Calculated properties

Within PBEsol on HSE06 geometries, the fluorine–zirconium complex (F(i)–Zr(Si)) in low quartz (SiO2) (charge 0, spin 1/2, about C1 symmetry, nucleus: Si with 4 O at 1.60 to 1.67 Å, 1.67 Å from the atom with the most spin) is found to have a spin-up minus spin-down electron count in the atom's Voronoi cell of -0.008 electrons. The carbon–bismuth complex (C(Si)–Bi(Si)) in Si-I (charge 0, spin 1/2, about C3v symmetry, nucleus: Si with 4 Si at 2.33 to 2.36 Å, 6.46 Å from the atom with the most spin, mean of 3 alike) was studied in r²SCAN on HSE06 geometries, where its spin-up minus spin-down electron count in the atom's Voronoi cell equals 0.013 electrons. Within r²SCAN on HSE06 geometries, C on O's site next to La on Hf's site in monoclinic HfO2 in P21/c (charge -2, spin 1/2, on the O site with 4 Hf at a mean 2.20 Å, about C1 symmetry, nucleus: O with 4 Hf at 2.09 to 2.34 Å, 2.65 Å from the atom with the most spin) is found to have a spin-up minus spin-down electron count in the atom's Voronoi cell of 0.033 electrons. Within r²SCAN on HSE06 geometries, a cobalt atom occupying a silicon lattice site (Co(Si)) in 3C-SiC (3C polytype, charge 0, spin 1/2, about Cs symmetry, nucleus: Si with 4 C at 1.87 to 1.89 Å, 3.13 Å from the atom with the most spin, mean of 2 alike) is found to have a spin-up minus spin-down electron count in the atom's Voronoi cell of 0.014 electrons. The oxygen–oxygen complex (O(C)–O(C)) in diamond (C) (charge +1, spin 1/2, about Cs symmetry, nucleus: C with 4 C at 1.53 to 1.55 Å, 2.33 Å from the atom with the most spin, mean of 2 alike) was studied in r²SCAN on HSE06 geometries, where its spin-up minus spin-down electron count in the atom's Voronoi cell equals 0.039 electrons. The fluorine–cadmium complex (F(i)–Cd(Ga)) in wurtzite GaN (charge -1, spin 1/2, about C1 symmetry, nucleus: Cd with 4 N at 2.15 to 2.52 Å and 1 F at 2.37 Å, part of the defect, 2.52 Å from the atom with the most spin) was studied in hybrid DFT (HSE06), where its spin-up minus spin-down electron count in the atom's Voronoi cell equals 0.024 electrons, its spin-up minus spin-down s occupation in the atom's PAW sphere equals -0.008 electrons, its PAW-sphere p spin population of the atom equals 0.011 electrons, its d contribution to the site's PAW-sphere spin magnetisation equals 0.018 electrons and its f-orbital spin population in the atom's PAW sphere equals 0.002 electrons. Interstitial iron (Fe(i)) in α-Ge (at the measured lattice, charge +1, spin 3/2, about C3v symmetry, nucleus: Ge with 4 Ge at 2.43 to 2.49 Å and 1 Fe at 2.57 Å, 2.57 Å from the atom with the most spin) was studied in hybrid DFT (HSE06), where its spin-up minus spin-down electron count in the atom's Voronoi cell equals -0.004 electrons, its spin-up minus spin-down s occupation in the atom's PAW sphere equals -0.001 electrons, its PAW-sphere p spin population of the atom equals -0.005 electrons and its d contribution to the site's PAW-sphere spin magnetisation equals 0.003 electrons. Within r²SCAN on HSE06 geometries, the vacancy–lanthanum complex (Va(O)–La(Zr)) in zircon (ZrSiO4) (charge 0, spin 1/2, about Cs symmetry, nucleus: La with 7 O at 2.31 to 2.45 Å, part of the defect, 3.62 Å from the atom with the most spin) (remark: this charge is never the stable one) is found to have a spin-up minus spin-down electron count in the atom's Voronoi cell of 0.074 electrons. Si on Al's site next to Zr on Al's site in wurtzite AlN in P63mc (charge +1, spin 1/2, about C1 symmetry, nucleus: Si with 4 N at 1.73 to 1.79 Å, part of the defect, 3.25 Å from the atom with the most spin) was studied in r²SCAN on HSE06 geometries, where its spin-up minus spin-down electron count in the atom's Voronoi cell equals 0.014 electrons. Within DD-PBE0 on HSE06 geometries, interstitial tantalum (Ta(i)) in zinc-blende GaAs in F-43m (charge +2, spin 3/2, about Td symmetry, nucleus: Ga with 4 As at 2.44 to 2.48 Å, 4.72 Å from the atom with the most spin, mean of 12 alike) is found to have a spin-up minus spin-down electron count in the atom's Voronoi cell of 0.010 electrons. Within PBEsol on HSE06 geometries, the scandium–scandium complex (Sc(Hf)–Sc(Hf)) in HfZrO4 in Pc (polar orthorhombic phase, Hf and Zr in alternate (001) planes, charge -1, spin 1/2, about C1 symmetry, nucleus: Sc with 7 O at 2.11 to 2.31 Å, part of the defect, 2.15 Å from the atom with the most spin) (remark: this charge is never the stable one) is found to have a spin-up minus spin-down electron count in the atom's Voronoi cell of -0.011 electrons. Si on Hf's site next to interstitial H in HfSiO4 in I41/amd (charge +2, spin 1/2, about C1 symmetry, nucleus: Hf with 8 O at 2.05 to 2.56 Å, 2.15 Å from the atom with the most spin) was studied in DD-PBE0 on HSE06 geometries, where its spin-up minus spin-down electron count in the atom's Voronoi cell equals -0.011 electrons.